Computed values

[DFT (r2SCAN)] LaZn4Si3 [No. 123]: CIE L* = 80, CIELAB a* = 2, colour coordinate b* = -1, metric chroma C*_ab = 2
[DFT (r2SCAN)] Na2RuNbO6 [P21/c]: net magnetization = 0.0 Bohr magnetons per atom
[DFT (r2SCAN)] RbFeRuAs2 [I-4m2]: volume per atom = 22 Å^3/atom
[DFT (r2SCAN)] HfRhAl2 [No. 63]: EFG tensor eigenvalue V_zz for Al = 1.67 ×10²¹ V/m², asymmetry parameter of the electric field gradient at Al = 0.12, absolute value of eQV_zz/h at the aluminum nucleus = 5.91 MHz, highest-frequency Al NQR line = 1.77 MHz
[r2SCAN + SOC] Fe3Sb [No. 225]: total spin magnetisation (μ₀M_spin) = 1.57 T
[DFT (r2SCAN)] Ca3Pt7Si4 [No. 12] (remark: metallic, and in good metals electrons carry most of the heat): ratio of bulk modulus to shear modulus = 2.27, longitudinal sound velocity = 4.42 km/s, transverse sound velocity = 2.33 km/s, average sound speed v_avg = 2.60 km/s, Debye temperature = 302 K, theoretical minimum κ_L = 0.76 W m-1 K-1
[DFT (r2SCAN)] Ta4Nb3Au [No. 47]: CIE L* = 81, CIELAB a* = 2, colour coordinate b* = 6, metric chroma C*_ab = 7
[DFT (r2SCAN)] NiRu2Al3 [P4/mmm]: interband imaginary permittivity ε″ at 0.5 eV = 57, interband imaginary permittivity ε″ at 0.75 eV = 50, interband imaginary permittivity ε″ at 1 eV = 19, interband imaginary permittivity ε″ at 1.25 eV = 12, interband imaginary permittivity ε″ at 1.5 eV = 10, interband imaginary permittivity ε″ at 2 eV = 9.7
[DFT (r2SCAN)] silver pyrosulfate (Ag2S2O7) [No. 2]: band gap pressure coefficient = 27.6 meV/GPa, theoretical bandgap volume deformation potential α_V = -1.06 eV, theoretical slope of the minimum direct gap vs. ln(V/V_0) = -0.14 eV, bulk modulus under hydrostatic loading = 38.3 GPa
[DFT (r2SCAN)] Sc4MgCu3 [No. 47]: Sc 3d partial density of states at the Fermi level per eV per Sc atom = 0.94, Cu 3d partial density of states at the Fermi level per eV per Cu atom = 0.10
[DFT (r2SCAN)] Ca2Pd2P [Immm]: EFG tensor eigenvalue V_zz for Ca = 2.45 ×10²¹ V/m², asymmetry parameter of the electric field gradient at Ca = 0.38, absolute value of eQV_zz/h at the calcium nucleus = 2.41 MHz, highest-frequency Ca NQR line = 0.510 MHz, EFG tensor eigenvalue V_zz for P = -2.89 ×10²¹ V/m², asymmetry parameter of the electric field gradient at P = 0.70
[DFT (r2SCAN)] Zr2Fe5SiB2 [No. 6]: net magnetization = 0.3 Bohr magnetons per atom
[DFT (r2SCAN)] La5NiGe2 [No. 55]: 11 component of the elastic stiffness tensor in Voigt notation = 67.8 GPa, 12 component of the elastic stiffness tensor in Voigt notation = 32.0 GPa, 13 component of the elastic stiffness tensor in Voigt notation = 47.4 GPa, 22 component of the elastic stiffness tensor in Voigt notation = 83.2 GPa, 23 component of the elastic stiffness tensor in Voigt notation = 37.8 GPa, 33 component of the elastic stiffness tensor in Voigt notation = 105 GPa
[DFT (r2SCAN)] SrCaPb [Pnma]: EFG tensor eigenvalue V_zz for Sr = 2.41 ×10²¹ V/m², asymmetry parameter of the electric field gradient at Sr = 0.50, absolute value of eQV_zz/h at the strontium nucleus = 17.7 MHz, highest-frequency Sr NQR line = 2.90 MHz, EFG tensor eigenvalue V_zz for Ca = 0.73 ×10²¹ V/m², asymmetry parameter of the electric field gradient at Ca = 0.38
[DFT (r2SCAN)] Cu8Zn2Si [No. 12]: 400–700 nm absorption cross section per volume of a sphere in water in the small-particle limit = 25 μm²/μm³, 700–1350 nm absorption cross section per volume of a sphere in water in the small-particle limit = 1.3 μm²/μm³
[hybrid DFT (HSE06)] MnTiSb2O8 [No. 65]: theoretical bandgap energy = 1.7 eV